Computed values

When tetragonal Al3GaAs4 (space group P-4m2) is calculated with r2SCAN meta-GGA, the mean atomic volume is 22.9 Å³/atom.
We ran r²SCANh on rhombohedral W2Pb3O9 (space group R-3m) and found that its magnetization M is 0.00 μB/atom.
Measurements on AlSb (F-43m) find a refractive index of 3.5 (at the band gap energy) and an electronic permittivity of 10.2 (cubic). We ran an independent-particle absorption spectrum (r²SCAN, shifted to HSE06's gap) on B3 AlSb and found that its Δn(ω→0) in the IPA is 0.000, its spread in the absorption edge across light polarizations is 0.00 eV, its n(0) (IPA) is 3.12, its independent-particle electronic dielectric constant is 9.76 and its computed energy of the absorption threshold above the fundamental gap is 0.98 eV.
We ran r2SCAN meta-GGA on BaLaRe2N6 (space group P4/mmm) and found that its E_form is -0.72 eV per atom.
When orthorhombic KGeSb (space group Pnma) is calculated with strained cells' levels (r²SCAN, without spin-orbit coupling), the electron deformation potential is 1.5 eV.
When orthorhombic Nb2TaAcLa2O12 (space group Cmc21) is calculated with r2SCAN meta-GGA, the mean atomic volume is 13.9 Å³/atom.
We ran r²SCAN+rVV10 on ThAsTe2 (space group Cmcm) and found that its bandwidth of hyperbolic dispersion is 1.17 eV, its CIELAB chroma is 2, its CIE L* is 72, its a* value is 1, its b* component in CIE L*a*b* color space is 1 and its lowest of the three principal plasma energies is 1.45 eV.
We ran r²SCAN's bands fitted to HSE06's (with spin-orbit coupling) on tetragonal GaInAg2Te4 (space group I-4) (temperature: 600, bands: hse06, carriers: holes, doping: 19) and found that its HSE06+SOC band gap of the bands used is 0.88 eV.
When orthorhombic Al3GaNb4Ta2 (space group Amm2) (spin-orbit: if heavy) is calculated with the Boltzmann equation for a metal (r²SCAN, scaled by Ziman's formula, with PBEsol's spin-orbit correction), the Ziman resistivity ρe-ph at T = 77 K (r²SCAN plus SOC correction, if any) is 2.68 μΩ cm.
We ran Boltzmann equation in r²SCAN on CuMg14AlO16 (space group Pmmm) and found that its mean relative spectral width of the phonon modes at 300 K from Boltzmann transport theory at the r²SCAN level is 2.96 % and its orientationally averaged κ_lat at 300 K from r2SCAN is 9.3 W/(m·K).
In experiments on ScN (Fm-3m), the smallest direct gap is 2.1 eV (rock-salt). We ran HSE06 hybrid DFT on rock salt ScN (space group Fm-3m) and found that its computed smallest direct gap is 2.01 eV.
When monoclinic CuLiAs3P (space group P21) is calculated with r²SCAN+rVV10, the magnetization M is 0.00 μB/atom.
When GeBrCl (space group R3m) is calculated with r²SCAN, of the electrons alone, at long wavelengths, the linear birefringence is 0.501 and the optical index n is 2.179.
When PKU-5 (Al4B6O15) (temperature: 300) is calculated with r2SCAN meta-GGA, the largest eigenvalue of κ_lat (r2SCAN, phonon BTE, T = 300 K) is 22.58 W/(m·K), the isotopically pure average lattice thermal conductivity at 300 K (r2SCAN, BTE) is 14.70 W/(m·K), the fractional four-phonon contribution to the inverse lifetime of heat-carrying phonons at 300 K from Boltzmann transport theory at the r2SCAN level is 6.3 %, the Λ50 at 300 K (phonon BTE, r2SCAN) is 90.4 nm, the κph,a (300 K, r2SCAN BTE) is 10.67 W/(m·K) and the b-axis lattice thermal conductivity at 300 K from the Boltzmann transport equation with r2SCAN is 10.67 W/(m·K).
We ran r2SCAN meta-GGA on tetragonal TaSiP (space group P4/nmm) and found that its mass per unit volume is 8.81 g/cm3, its E_compound − E_competing phases is 28 meV/atom, its cohesive energy (E_coh) is 5.99 eV per atom and its Fermi-level density of states is 0.23 per eV per atom.
When TiNbTe3 (space group Cm) (no spin) is calculated with r²SCAN+D4, the mean atomic volume is 25.6 Å³/atom.
When triclinic Hf2YbNdSi8C3N11 (space group P1) is calculated with r2SCAN meta-GGA (remark: 4f moments left out), the magnetization M is 0.00 μB/atom.
When cubic Ca6GeO8 (space group Fm-3m) is calculated with r²SCANh, the computed VBM–CBM gap is 4.10 eV.
When Zn4SnS6 (space group C222) is calculated with r2SCAN meta-GGA, the B0 is 55 GPa.
As measured, Mg3As2 (Ia-3) has a density of 3.138 g/cm³ (Mn2O3 type, X-ray). When Mg3As2 (space group Ia-3) is calculated with r²SCAN+rVV10, the mass per unit volume is 3.16 g/cm3, the E_compound − E_competing phases is -205 meV/atom and the cohesive energy (E_coh) is 3.09 eV per atom.
We ran r2SCAN meta-GGA on cubic InN and found that its shear modulus is 55 GPa and its Young's modulus is 145 GPa.
We ran DFT (PBEsol) on monoclinic IrLaB (space group P21/c) and found that its mass per unit volume is 10.14 g/cm3, its E_compound − E_competing phases is 23 meV/atom and its Fermi-level density of states is 0.29 per eV per atom.
When monoclinic Ti3Ca2O8 (space group C2/m) is calculated with r2SCAN meta-GGA, the largest eigenvalue of κ_lat (r2SCAN, phonon BTE, T = 300 K) is 3.66 W/(m·K).
We ran r2SCAN meta-GGA on a hexagonal ReB3(10-10) slab (space group P63/mmc) and found that its surface energy per unit area is 1.96 J/m².
We ran r2SCAN meta-GGA on monoclinic NbGa4O8 (space group C2/m) (remark: without LO-TO splitting) and found that its maximum zone-center phonon frequency (no LO-TO splitting) is 804 cm-1.
When an orthorhombic Al4La2Sr6O15(001) slab (space group Cmc21) is calculated with r2SCAN meta-GGA, the surface energy per unit area is 1.13 J/m².
When rhombohedral Hf3S4 (space group R3m) is calculated with r2SCAN meta-GGA (remark: the magnetic order is undecided), the maximum atomic magnetic moment μ_max is 0.23 μ_B, the μ_0M_s is 0.00 T, the abs(P(EF)) is 0.00 % and the magnetic energy difference ΔE = E_other − EFM (lowest-energy other order) is -3 meV per magnetic atom.
We ran HSE06 hybrid DFT on orthorhombic Ta2SnO6 (space group Pnma) and found that its computed VBM–CBM gap is 2.91 eV.
When a monoclinic PdMgO3(11-2) slab (space group P21/c) is calculated with r²SCAN+rVV10, the surface energy per unit area is 1.97 J/m².
When tetragonal NbV3O20P4 (space group P4) is calculated with r²SCAN+U, the B0 is 50 GPa.
When orthorhombic CeBa3Se7 (space group Imm2) is calculated with r²SCAN+rVV10, the E_form is -1.86 eV per atom.
We ran r2SCAN meta-GGA on monoclinic Ir2SrO6 (space group C2/m) and found that its magnetization M is 0.00 μB/atom.